Calculated properties

- AlTaO4 [C2/m], (110) surface, 3.6 Å film: LAK electron affinity 3.0 eV
- brookite O2Ti, (0 1 0) face, 9.3 Å slab: DFT-PBE electron affinity 5.3 eV; vs experiment: O2Ti (rutile, P42/mnm): electron affinity 4 eV
- LiP5 [Pna21], (100) surface, 10.5 Å film: DFT-PBE electron affinity 3.9 eV
- CdCl2 [R-3m], sheet, 2 layers: DFT-r2SCAN electron affinity 3.9 eV
- WMoS4 (tungsten molybdenum sulfide), isolated sheet: PBEsol+U electron affinity 4.1 eV
- tetragonal KAlF4 (potassium aluminum fluoride) [I-4m2, #119], (1 0 0) face, 14.6 Å slab: HSE06@PBE electron affinity 2.4 eV
- trigonal Mg2CdZnS4 (magnesium cadmium zinc sulfide) [P3m1, #156], (11-20) face, 10.1 Å slab: DFT-PBE electron affinity 3.7 eV
- Sc3InN4 [I4/mmm], (100) surface, 9.0 Å film: DFT-PBEsol electron affinity 2.8 eV
- trigonal CuI (copper iodide) [P3m1, #156], isolated sheet, 2 monolayers: PBE+D3(BJ) electron affinity 2.8 eV; vs experiment: CuI (F-43m): electron affinity 3 eV
- ClCrI2, isolated sheet: DFT-PBE electron affinity 4.7 eV
- orthorhombic Ag2SnTe3 (silver tin telluride) [Imm2, #44], (1 0 0) face, 4.6 Å slab: DFT (LDA) electron affinity 4.4 eV
- monoclinic WMoTe4 (tungsten molybdenum telluride) [Cm, #8], isolated sheet, layer number N = 1: DFT (LDA) electron affinity 4.0 eV